Computed values

Compound; Symmetry; Method; Result
Cu1 Pt1 Sc1 Y1; Amm2, no. 38; DFT-r2SCAN; "mean atoms-in-molecules (AIM) charge on Y 1.63 e; mean atoms-in-molecules (AIM) charge on Sc 1.58 e; mean atoms-in-molecules (AIM) charge on Pt -2.03 e; mean atoms-in-molecules (AIM) charge on Cu -1.18 e"
ordered SnTe0.5Se0.5; R-3m, no. 166; r²SCAN+rVV10; "real part of the dielectric constant at a wavelength of 633 nm -12; Im(ε) at 633 nm 59"
Sr2Pt2Ga; Immm; DFT-r2SCAN; "unscreened free-carrier plasma energy ħω_p 3.99 eV; minimum unscreened plasma energy over polarizations 2.04 eV; first (lowest) plasmon energy 10.67 eV; −ε_1/ε_2 at 633 nm 0.33; solar absorptance of an opaque sample 44 %; luminous transmittance of a 10 nm thick film 43 %"
Br5 Cd1 Mn1 Tl1; C2/c, no. 15; r²SCAN+U+rVV10; "calculated lowest direct bandgap 3.40 eV; calculated SOC-corrected band gap 3.23 eV"